{"formula": "Gd2Mn3Cu9P7", "sg": "P-6", "xc": "r2SCAN", "E_F-referenced center of mass of the occupied Cu 3d partial DOS [eV]": -3.92, "3p orbital population per P atom (occupied states)": 4.2, "E_F-referenced center of mass of the occupied P 3p partial DOS [eV]": -4.66}
{"formula": "Sr2InBi4", "sg": "I4/mmm", "xc": "r2SCAN+rVV10", "E_F-referenced center of mass of the occupied Bi 6p partial DOS [eV]": -2.23}
{"formula": "Ag1 Ce1 I6", "sg": "P1̄, no. 2", "xc": "r2SCAN+rVV10", "E_F-referenced center of mass of the occupied I 5p partial DOS [eV]": -1.72}
{"formula": "La5 P1 Te5", "sg": "C2/m, no. 12", "xc": "r2SCAN+rVV10", "E_F-referenced center of mass of the occupied Te 5s partial DOS [eV]": -11.54, "5p orbital population per Te atom (occupied states)": 4.4, "E_F-referenced center of mass of the occupied Te 5p partial DOS [eV]": -3.21}
{"formula": "S4 Sn1 Ti1", "sg": "P2/m, no. 10", "xc": "r2SCAN+rVV10", "E_F-referenced center of mass of the occupied S 3p partial DOS [eV]": -2.46}
{"formula": "P1 Sc2 Te2", "sg": "R3̄m, no. 166", "xc": "r2SCAN+rVV10", "E_F-referenced center of mass of the occupied Te 5p partial DOS [eV]": -1.85}
{"formula": "Bi2 In5", "sg": "C2/m, no. 12", "xc": "r2SCAN+rVV10", "E_F-referenced center of mass of the occupied Bi 6p partial DOS [eV]": -2.72}
{"formula": "Cr5 In1 Se8", "sg": "F4̄3m, no. 216", "xc": "r2SCAN", "E_F-referenced center of mass of the occupied Se 4p partial DOS [eV]": -3.45}
{"formula": "C1 Te5 Y6", "sg": "C2/m, no. 12", "xc": "r2SCAN+rVV10", "E_F-referenced center of mass of the occupied Te 5p partial DOS [eV]": -4.14}
{"formula": "As2 Cs2 Pb1 S6", "sg": "P3̄m1, no. 164", "xc": "r2SCAN+rVV10", "E_F-referenced center of mass of the occupied As 4s partial DOS [eV]": -10.67, "4p orbital population per As atom (occupied states)": 2.8, "3p orbital population per S atom (occupied states)": 4.6, "E_F-referenced center of mass of the occupied S 3p partial DOS [eV]": -2.13}
{"formula": "Ba1 Eu1 Mg1 Sb2", "sg": "Cmc2₁, no. 36", "xc": "r2SCAN+rVV10", "E_F-referenced center of mass of the occupied Sb 5s partial DOS [eV]": -9.26, "5p orbital population per Sb atom (occupied states)": 4.5, "E_F-referenced center of mass of the occupied Sb 5p partial DOS [eV]": -2.35}
{"formula": "As1 Sb1 Se2 Sn4", "sg": "P2/m, no. 10", "xc": "r2SCAN+rVV10", "E_F-referenced center of mass of the occupied Se 4p partial DOS [eV]": -3.37}